First-principles data

MnCoPt2Pd2Ni2 (space group Pmmm), 1 + 1 superlattice
functional: vdW-DF2
net magnetic moment: 1.04 μB/atom

CoCl2, sheet
functional: HSE06
net magnetic moment: 1.00 μB/atom

K2Cu2MnCdS4 (space group P-4m2), 1 + 1 superlattice
functional: PBEsol
net magnetic moment: 0.50 μB/atom

VSnSe4 (space group #10)
functional: r²SCAN
net magnetic moment: 0.18 μB/atom